monoclinic Na4GaAl2Ge3O12Br(100) slab (Cc, #9)
functional: DFT (r2SCAN)
remark: may be polar
surface energy σ: 1.17 J/m²

PrAgSb2 (P4/nmm)
functional: DFT (r2SCAN)
ωp,mid/ωp,max (principal values): 1
solar absorptance αs (flat surface): 47 %
daylight transmittance at a film thickness of 10 nm: 29 %
localised surface plasmon Q factor (−ε1/ε2) for 633 nm light: 0.00
reflectance at 633 nm: 45 %
reflectance contrast between polarisations at 633 nm: 2 points

orthorhombic NaCaMnO4 (Pnma, #62)
functional: r2SCAN+U
bulk modulus B: 69 GPa

orthorhombic SrAu2SiSe4 (C222_1, #20)
functional: r2SCAN+rVV10
ρ: 6.80 g/cm3
decomposition energy ΔEd (compound minus competing phases): 37 meV per atom
E_coh per atom: 3.94 eV/atom